Simulation summary

## tetragonal Ba2SiGeN4 in I-4
MACE-MPA-0 (machine-learned potential) results
energy of mixing from BaSiN2 and BaGeN2 in the I-42d structure: 0.856 meV/atom

## tetragonal Ba4SiGe3N8 in P-4
r²SCAN50 results
remark: doubtful: it includes the strain energy of another functional's geometry
energy of mixing from BaSiN2 and BaGeN2 in the I-42d structure: 9.599 meV/atom